| crystal | case | method | Hirshfeld charge on Rh in the product [e] |
|---|---|---|---|
| gas-phase oxidative addition Rh(C2H4)Cp + SiH4 → RhH(C2H4)(SiH3)Cp | - | ωB97X-D3(BJ) | 0.29 |
| gas-phase oxidative addition Rh(C2H4)(acac) + NH3 → RhH(C2H4)(acac)(NH2) | acac: acetylacetonate | ωB97X-D3(BJ) | 0.45 |